Calculated properties

[PBEsol ΔSCF on r2SCAN+rVV10 geometries] α-cristobalite SiO2(101) with 4.9 single silanols per nm², C atom (in C7H5O2Ru; bonded to O and Ru; one of 2 alike) of the adsorbed product of the step O-H* + RuCpEt(CO)2 → O-Ru(C5H5)(CO)2* + C2H6, coverage 0.61 per nm² (remark: not checked against measurements; the product may have lower forms): core-level C 1s binding-energy shift (relative to C bonded to O and Ru in gaseous RuCpEt(CO)2) = 0.74 eV